Simulation summary

r2SCAN predicts that SnSiP3 (Pnma) has an E_f of -0.1 eV per atom.